Computed values

We ran r²SCAN ΔSCF on r²SCAN+rVV10 geometries on a surface Ti atom (bonded to 8 Si, and to O of the adsorbate; level with the adsorbate-free surface's top heavy atom; one of 2 alike) beside intact adsorbed acetylacetone (enol) on bare (001) surface of C54-TiSi2 (coverage = 0.64/nm2) (remark: its lab check passed, but had no case like this; the thin slab distorts; the surface is metastable, as it has a lower form; its calibration, in a metal, may not carry over) and found that its Ti 2p3/2 core-level binding energy relative to EF (calibrated against one experimental peak) is 454.06 eV. We ran r²SCAN ΔSCF on r²SCAN+rVV10 geometries on a surface Ti atom (bonded to 5 N, and to N of the adsorbate; level with the adsorbate-free surface's top heavy atom; one of 2 alike) beside intact adsorbed Hf(NMe2)4 on bare TiN(100) surface (coverage = 0.86/nm2) (remark: its lab check passed, but had no case like this; its calibration, in a metal, may not carry over) and found that its Ti 2p3/2 core-level binding energy relative to EF (calibrated against one experimental peak) is 454.91 eV.